Computed values

compound, symmetry, method, calculated Eg^dir [eV]
Cs2NpO2F4, C2/m, HSE06, 4.23